DFT results

When RbNbO3 (I4/m) is calculated with r2SCAN, the volumetric mass density is 4.03 g/cm^3, the formation energy with respect to competing phases is 93 meV/atom and the cohesive energy per atom is 5.78 eV atom⁻¹.

When UPt (Cmcm) (ISPIN = 1) is calculated with r2SCAN, the volumetric mass density is 17.27 g/cm^3, the cohesive energy per atom is 6.10 eV atom⁻¹ and the density of states at the Fermi level is 1.48 per eV per atom.